First-principles data

- K2InBiI6 (R3): DFT (r2SCAN) (remark: without LO-TO splitting) highest zone-center phonon frequency 107 cm-1